{"formula": "A15 PtV₃", "sg": "Pm3̄n, No. 223", "case": "(001) biaxial strain, ε∥ = +2.4%, ε⊥ = 0", "xc": "DFT-r2SCAN", "mean density of states in a window of roughly ±0.2 eV centred on EF [states/eV per atom]": 1.418, "strain energy per atom [meV per atom]": 26.24, "avg. in-plane stress (+ = tension) [GPa]": 12.04}
{"formula": "Al₂InP₂Sb", "sg": "P3m1, No. 156", "xc": "OFR2", "mean density of states in a window of roughly ±0.2 eV centred on EF [states/eV per atom]": 0.098}
{"formula": "NiNb₂", "sg": "P6₃/mmc, No. 194", "xc": "DFT-PBEsol", "mean density of states in a window of roughly ±0.2 eV centred on EF [states/eV per atom]": 1.337, "GH [GPa]": 44.17, "Hill-averaged Young's modulus [GPa]": 123.2, "Voigt-Reuss-Hill Poisson ratio ν_VRH": 0.395, "polycrystalline P-wave velocity [km/s]": 5.345, "aggregate shear-wave velocity VS [km/s]": 2.225}
{"formula": "TiVGe", "sg": "P4/nmm", "case": "+2.4% shear strain between [001] and [110]", "xc": "DFT (LDA)", "mean density of states in a window of roughly ±0.2 eV centred on EF [states/eV per atom]": 0.567}